At the DFT (r2SCAN) level, an O atom (bonded to 2 In and 1 Ga; 3.43 Å from the defect) at interstitial H (charge +1; as a hydroxyl; nearest metals Ga at 2.5 Å, Ga at 2.5 Å, In at 2.8 Å, In at 2.8 Å and Ga at 3.2 Å) in amorphous InGaZnO4 (remark: such values missed their lab check; a learned potential made the glass; includes a lasting rearrangement of the glass) shows an oxygen-17 quadrupolar coupling C_Q of 5.08 MHz and an asymmetry parameter η of the electric field gradient tensor of 0.55.
According to DFT (PBEsol), the band of the O-H stretch of hydrogen-bonded OH bonded to two Hf (2 modes per cell) at the reacting site before the step O-H* + SiCl4 → O-SiCl3* + HCl on hydroxylated monoclinic HfO2(-111), with 2.3 terminal OH and 2.3 bridging OH per nm² (1.3 nm² cell) has a bond length averaged over the stretching bonds of 1.030 Å.
According to r2SCAN-D4//ωB97X-D3(BJ), the gas-phase reaction GeH2(NH2)2 + NH3 → GeH(NH2)3 + H2 (remark: the same calculation in ωB97M-V missed its lab check on activation energies) has an activation enthalpy at 298 K relative to the separated reactants on the singlet surface of 143.2 kJ mol⁻¹.
At the r2SCAN ΔSCF on r2SCAN+rVV10 geometries level, an O atom (in CHNiO2; bonded to C and Ni; one of 2 alike) of the adsorbed product of the step O-Ni(C5H5)* + HCOOH → O-Ni(O2CH)* + CpH (earlier: NiCp2 binds at O-H and loses Cp as CpH) on α-cristobalite SiO2(101) with 4.9 Q³ silanols/nm² (surface coverage 0.61 nm⁻²) (remark: its lab check passed, but had no case like this; the product may have lower forms) shows a binding energy Eb of the oxygen 1s level with respect to the vacuum level of the surface without adsorbates (calibrated to one measured line) of 538.07 eV, an O 1s binding energy shift relative to the substrate peak of 0.10 eV, a ΔBE_initial(O 1s) vs. substrate peak of 0.23 eV and a relaxation contribution to the O 1s chemical shift with respect to the substrate peak of -0.13 eV.
According to HSE06 on r2SCAN geometries, a Ga atom (bonded to 4 O; to 5 O without the defect; 2.55 Å from the defect) at an O vacancy (charge 0; the missing O was bonded to 1 In and 2 Ga; nearest metals Ga at 1.5 Å, In at 1.6 Å, Ga at 2.6 Å, Ga at 3.3 Å and In at 3.4 Å) in amorphous ternary oxide containing indium and gallium in a mole ratio of 1 to 1 (remark: such values missed their lab check; a learned potential made the glass) has a nuclear quadrupole coupling constant C_Q of ⁷¹Ga of 30.0 MHz.
According to PBEsol on HSE06 geometries, N on O's site next to Zn on Al's site in α-Al2O3 (R-3c) (charge -1, spin 1/2, about C1 symmetry, nucleus: O with 4 Al at 1.85 to 1.99 Å, 2.63 Å from the atom with the most spin) has a Fermi contact hyperfine coupling a_iso of ¹⁷O of -9.74 MHz, a ¹⁷O dipolar hyperfine coupling T (A∥ = a_iso + 2T) of -7.45 MHz, an electric quadrupole interaction constant eQV_zz/h of O-17 of 2.00 MHz and a Voronoi spin population of the atom of 0.045 electrons.
According to HSE06 on r2SCAN geometries, an O atom (bonded to 3 Ga; 3.29 Å from the defect) at an O vacancy holding one H (charge +1; as H on metal; the missing O was bonded to 3 Ga; nearest metals Ga at 1.8 Å, Ga at 2.1 Å, Ga at 2.9 Å, Ga at 3.1 Å and Ga at 3.7 Å) in amorphous ternary oxide containing gallium and zinc in a mole ratio of 5 to 1 (remark: such values missed their lab check; a learned potential made the glass; includes a lasting rearrangement of the glass) has an oxygen-17 quadrupolar coupling C_Q of 6.36 MHz.
At the r2SCAN+rVV10 level, zinc blende AlN co-doped with 8.33% In and 8.33% Gd on the cation sites (fully relaxed, single Al40In4Gd4N48 SQS) (remark: not checked against measurements) shows an energy relative to the wurtzite phase of 49.6 meV per formula unit.
At the r2SCAN+rVV10 level, monolayer puckered SnS (free-standing) containing F_S (remark: such values missed their lab check) shows a transition level ε(-1/-2) measured from the VBM of 2.28 eV, a transition level ε(-1/-2) measured down from the CBM of -0.41 eV, a position of the -1/-2 defect transition level relative to E_vac of -2.67 eV, a transition level ε(+1/-1) measured from the VBM of 1.30 eV, a transition level ε(+1/-1) measured down from the CBM of 0.57 eV and a position of the +1/-1 defect transition level relative to E_vac of -3.65 eV.
At the optB88-vdW on rev-vdW-DF2 geometries level, an ordered monolayer of the amine C4H11N (R-NH2 → RNH2*, R = butyl) on unmodified ZrO2(001) in the monoclinic phase (Γ = 3.73 molecules nm⁻², 1/cell) (remark: not checked against measurements; the surface may rebuild to a lower form) shows an energy change per molecule on reaction of the gas with the uncoated surface (negative if energy is released) of -1.89 eV.
At the PBEsol on r2SCAN geometries level, interstitially incorporated Cu in amorphous W4N (relaxation started from the biggest holes in the network, averaged over sites) (remark: the same calculation in r2SCAN missed its lab check; a learned potential made the glass; an estimate, as the glass settled further at some sites; single hops understate the barrier to diffusion) shows an E_sol(TS) of the lowest-barrier hop, ref. bulk Cu of 2.75 eV.
At the hybrid DFT (HSE06) level, defect complex V_O + 2 H near the heterointerface of an amorphous HfO2 film on amorphous InGa3Zn2O8 (distance from interface 1 into the amorphous InGa3Zn2O8: 0.7 Å) (remark: one site in one model; a nearby site is lower; a lower state of another sort isn't counted; a lower structure may be missing; the passivant doesn't stay bonded at the defect; includes a wider rearrangement of the stack; not checked against measurements) shows a binding energy of 2 H relative to free atoms (positive = bound), with the Fermi level at the valence band maximum of amorphous InGa3Zn2O8 of 11.37 eV, a −ΔE for the capture of 2 free H atoms, EF at midgap of a-InGa3Zn2O8 of 8.51 eV and an Eb relative to 2 free H atoms (positive if bound), EF at the CBM of a-InGa3Zn2O8 of 5.65 eV.
According to r2SCAN on r2SCAN+rVV10 geometries, the reaction B-N + HBr → B-Br + H-N of one molecule with one B-N bond in amorphous sp²-BN (breaking one 1.48 Å bond picked to give a low-energy product, where the target B has 3 bonds to N and the outgoing N has 3 to B, the breaking one meeting the others at 102° and 143°) (remark: the same calculation in r2SCAN+rVV10 missed its lab check on reaction energies; the glass is a bond-switching model; other bonds change too; the molecule splits at another bond first) has a ΔEr with respect to the isolated gas molecule and the empty glass host (exothermic if < 0) of -1.65 eV.
At the LAK on r2SCAN geometries level, an H atom (of a hydroxyl; nearest O at 0.982 and 1.91 Å; its O has Ga at 1.93 Å (which has 5 O), Ga at 2.11 Å (6 O), In at 2.62 Å (6 O)) at interstitial H (charge +1; as a hydroxyl; nearest metals Ga at 2.4 Å, In at 2.6 Å, Ga at 2.6 Å, In at 2.9 Å and In at 2.9 Å) in In-Ga-Zn oxide (amorphous, 3:1:1 metal atomic ratio) (remark: such values missed their lab check, which had only other elements; a learned potential made the glass) shows a C_Q(²H) of 0.241 MHz and an asymmetry parameter η of the electric field gradient tensor of 0.04.
At the B3LYP-D4/C-PCM level, the transition structure of aqueous In-N bond scission by water in the In(OH)F(H2O)-NHIn(OH)2(H2O) cluster representing InN (3 further explicit waters, in pure water, hydrolysis; at this point: In-N breaks and H transfer) shows an In–N distance to the leaving group of 2.970 Å and an unsigned wavenumber of the imaginary mode of 142 cm^-1.
At the transition-state theory with Eckart tunneling on PW6B95-D3(BJ)//ωB97X-D3(BJ) level, the gas-phase reaction Co(tmeda)Cl2 + OH → Co(CH3N(CH2)CH2CH2N(CH3)CH3)Cl2 + H2O (tmeda: tetramethylethylenediamine) (remark: not checked against measurements; spin-contaminated; a far lower saddle may exist; overstated, as the saddle lies below the reactants) shows a base-10 logarithm of the limiting high-pressure rate constant k∞ in cm³ molecule⁻¹ s⁻¹ at 100 °C of -9.3, a base-10 logarithm of the limiting high-pressure rate constant k∞ in cm³ molecule⁻¹ s⁻¹ at 200 °C of -9.2, a base-10 logarithm of the limiting high-pressure rate constant k∞ in cm³ molecule⁻¹ s⁻¹ at 300 °C of -9.5 and a base-10 logarithm of the limiting high-pressure rate constant k∞ in cm³ molecule⁻¹ s⁻¹ at 400 °C of -9.9.
According to DD-r2SCAN, Ga on Zn's site next to a vacancy of O in wurtzite ZnO (P63mc) (net spin 0 μB at charge +3 and 1 μB at charge +2, in a metastable form at charge +2) (remark: one charge is never the lowest (negative U); the pair isn't bound at some charges; such values missed their lab check) has a reorganisation energy λ for q = +3, starting at the q = +2 equilibrium geometry of 1.27 eV, a HR factor, q = +3, starting at the q = +2 geometry of 73, an effective phonon energy ħΩ in charge state +3, along the +3/+2 configuration coordinate of 15 meV, an effective phonon energy ħΩ in charge state +2, along the +3/+2 configuration coordinate of 16 meV and a luminescence band width at 0 K for capture of a hole by the defect with charge +2 of 0.43 eV.
According to BEEF-vdW on rescaled rev-vdW-DF2 geometries, Al in place of one W atom 1.5 Å below the W(100) surface (remark: the same calculation in rev-vdW-DF2 missed its lab check on pure metals) has a substitution energy of Al for W relative to bulk Al and bulk W of 0.39 eV and an energy of segregation from the corresponding site 4.6 Å deep to this site (negative if favorable) of -0.09 eV.
According to RPBE//rev-vdW-DF2, CHCCHCHCHO* → CHCCHCHCO* + H* on Pt(111) (remark: not checked against measurements) has a reaction energy relative to isolated adsorbed species, without coadsorbate interactions of -0.81 eV.
According to DFT (r2SCAN), interstitially incorporated Ni in amorphous In2O3 (EF = E_CBM − Eg/2) (remark: not checked against measurements; a learned potential made the glass) has a charge state with the lowest formation energy of 3 e.
At the PBE0-D3(BJ)//ωB97X-D3(BJ) level, the pre-reactive complex of the abstraction Ta(CH3O)5 + Cl → Ta(CH3O)4(HCHO) + HCl in the gas phase (multiplicity = 2) (remark: not checked against measurements) shows a H_rel (298 K, separated reactants as zero) of -97.3 kJ mol⁻¹.
According to RPBE on r2SCAN geometries, interstitial Rh diffusion in cubic niobium (Nb) (Im-3m) (remark: not checked against measurements; activation energies built on it missed their lab check) has a migration energy for three-dimensional diffusion of 0.11 eV.
At the DFT (r2SCAN) level, grain-boundary diffusion of Be along the Σ11 (113)[1-10] symmetric tilt boundary of fcc Rh (remark: this method missed its lab check) shows an Em of the Be–vacancy complex on Rh sites, ∥ [1-10] of 1.09 eV, an Em of the Be–vacancy complex on Rh sites, ∥ [33-2] of 1.33 eV, a barrier to beryllium migration by an interstitial or interstitialcy mechanism along [1-10] of 2.43 eV and a barrier to beryllium migration by an interstitial or interstitialcy mechanism along [33-2] of 2.79 eV.
At the r2SCAN with a full core hole level, an O atom (neighbours In at 2.11 Å (which has 4 O), In at 2.15 Å (6 O), In at 2.18 Å (5 O), In at 2.38 Å (6 O)) in amorphous ternary oxide containing indium and zinc in a mole ratio of 5 to 1 (melt-quench model no. 1, without defects, 1 eV smearing, energy calibration from the experimental ZnO peak position) (remark: not checked against measurements; a learned potential made the glass) shows an absolute height of the 1st of 2 peaks in the oxygen K-edge absorption spectrum of 1.15 Mb and an oxygen K-edge photoabsorption cross section at peak 2 of 2 of 0.86 Mb.